DFT results

1. α-cristobalite SiO2(101) with a single-silanol surface concentration of 4.9 × 10¹⁴ cm⁻², reaction O-Pd(acac)* + H2 → O-PdH* + Hacac (co-reactant's ligand exchange; following O-H* + Pd(acac)2 → O-Pd(acac)* + Hacac; the grafted Pd is bonded to one O and one OH of the surface), cell area 1.63 nm²: r2SCAN+rVV10 highest occupied level of the slab (after the step, with any gaseous product gone, relative to vacuum) -6.19 eV, lowest unoccupied level of the slab (after the step, with any gaseous product gone, relative to vacuum) -3.01 eV, change in the cell's outward dipole (after the step, with any gaseous product gone, from the surface before the step) -0.68 e Å